Simulation summary

Calculations on an ordered monolayer of the phosphonic acid C18H39O3P (R-PO(OH)2 → RPO3H* + H*, R = octadecyl, H* on a surface anion) on clean monoclinic WO3(001) (1.84 molecules/nm², 1 per cell) with r2SCAN+rVV10 on rev-vdW-DF2 geometries (remark: not checked against measurements; protons moved, so the layer isn't quite the equation's product) yield a grafting energy per molecule from the vapour onto the ungrafted surface (favourable when negative) of -3.38 eV.